Computed values

## protolysis of Rh(EtCp)(CO)2 with HCOOH in the gas phase, yielding Rh(HCOO)(CO)2 + EtCpH, EtCpH: 1-ethylcyclopentadiene
PBE0-D3(BJ)//ωB97X-D3(BJ) results
remark: the same calculation in ωB97M-V missed its lab check on transition metals' reaction enthalpies
reaction enthalpy ΔH_r (298 K): 74.0 kJ mol⁻¹

## gas-phase ligand-exchange reaction RuHF4 + AlH3 → RuH2F3 + AlH2F
CCSD(T)//ωB97X-D3(BJ) results
remark: not checked against measurements; a species has a lower, rearranged form; a species is a high-lying doublet, not what would really form
reaction enthalpy ΔH_r (298 K): -101.8 kJ mol⁻¹

## oxidative addition reaction Pt(CH3)2(CO) + N2H4 → Pt(CH3)2(NH2)2(CO) in the gas phase
ωB97M-V//ωB97X-D3(BJ) results
remark: this method missed its lab check on transition metals' reaction enthalpies
reaction enthalpy ΔH_r (298 K): -48.3 kJ mol⁻¹
reaction Gibbs energy Δ_rG at 100 °C and 1 bar: 17.1 kJ mol⁻¹
reaction Gibbs energy Δ_rG at 200 °C and 1 bar: 33.9 kJ mol⁻¹
reaction Gibbs energy Δ_rG at 300 °C and 1 bar: 50.3 kJ mol⁻¹
reaction Gibbs energy Δ_rG at 400 °C and 1 bar: 66.2 kJ mol⁻¹

## gas-phase protolysis NiH(tmeda)Cl + H2 → NiH2(tmeda) + HCl, tmeda: tetramethylethylenediamine
PBE0-D3(BJ)//ωB97X-D3(BJ) results
remark: the same calculation in ωB97M-V missed its lab check on transition metals' reaction enthalpies; a ground state's spin is unsure
reaction enthalpy ΔH_r (298 K): 139.3 kJ mol⁻¹

## silylation channel of the gas-phase SnCl2 + SiH2Cl2 reaction leading to Sn(SiHCl2)Cl + HCl
ωB97M-V//ωB97X-D3(BJ) results
remark: not checked against measurements
reaction enthalpy ΔH_r (298 K): 129.7 kJ mol⁻¹
reaction Gibbs energy Δ_rG at 100 °C and 1 bar: 133.6 kJ mol⁻¹
reaction Gibbs energy Δ_rG at 200 °C and 1 bar: 135.4 kJ mol⁻¹
reaction Gibbs energy Δ_rG at 300 °C and 1 bar: 137.3 kJ mol⁻¹
reaction Gibbs energy Δ_rG at 400 °C and 1 bar: 139.2 kJ mol⁻¹

## homogeneous gas-phase protolytic reaction between AlCl3 and CH3CH2OH producing Al(CH3CH2O)Cl2 and HCl
r2SCAN-D4//ωB97X-D3(BJ) results
reaction enthalpy ΔH_r (298 K): 13.3 kJ mol⁻¹

## the gas-phase abstraction Ti(N(CH3)2)2Cl2 + SiH3 → Ti(N(CH3)2)2Cl + SiH3Cl
ωB97M-V//ωB97X-D3(BJ) results
remark: this method missed its lab check on transition metals' reaction enthalpies
reaction enthalpy ΔH_r (298 K): -40.6 kJ mol⁻¹
reaction Gibbs energy Δ_rG at 100 °C and 1 bar: -44.0 kJ mol⁻¹
reaction Gibbs energy Δ_rG at 200 °C and 1 bar: -44.6 kJ mol⁻¹
reaction Gibbs energy Δ_rG at 300 °C and 1 bar: -45.0 kJ mol⁻¹
reaction Gibbs energy Δ_rG at 400 °C and 1 bar: -45.4 kJ mol⁻¹

## the gas-phase protolysis MoOCl3I + HI → MoOCl2I2 + HCl
r2SCAN-D4//ωB97X-D3(BJ) results
remark: the same calculation in ωB97M-V missed its lab check on transition metals' reaction enthalpies
reaction enthalpy ΔH_r (298 K): 4.6 kJ mol⁻¹